First-principles data

- MgPbS2 (space group R3m, #160): MACE-MPA-0 (machine-learned potential) mean atomic volume 29.1 Å³ per atom
- NiPt2CoSi2 (space group R3m, #160), under 10 GPa: rev-vdW-DF2 DOS near EF (about ±0.2 eV) 0.322 states/eV per atom